{"compound": "Pb3ZnS2Se2", "space_group": "R3m", "system": "on the lattice of Pb3CdS2Se2", "method": "r2SCAN+SOC", "theoretical direct band gap [eV]": 0.741}
{"compound": "BaYNO", "space_group": "P4/mmm", "method": "DFT-r2SCAN", "electron effective mass m* [mₑ]": 0.30}